DFT results

HISS gives oxygen vacancy near the interface of (0001)-oriented Al₀.₂₅Ga₀.₇₅N with Al₂O₃ (Al₂O₃/Al₀.₂₅Ga₀.₇₅N interface #1 (Ga-polar, (0001)), 3.0 Å on the amorphous Al₂O₃ side, bonded to 4 Al) (remark: one site in one model; a lower structure may be missing; the same calculation in HSE06 missed its lab check) a transition level above valence band of Al0.25Ga0.75N (+2/+1) of 3.77 eV.

HISS gives H_i at the Si₃N₄/Al₀.₂₅Ga₀.₇₅N interface for both polarities of Al₀.₂₅Ga₀.₇₅N (1.4 Å into the amorphous Si3N4 from interface 1, the metal face, (0001), of Al0.25Ga0.75N against Si3N4, bonded to 1 N at charge +1, bonded to 1 Si at charge -1) (remark: one site in one model; a metastable level in HSE06; the H stays a proton, with its electrons on the stack's own atoms; the same calculation in HSE06 missed its lab check) a transition level above valence band of Al0.25Ga0.75N (+1/0) of 4.46 eV.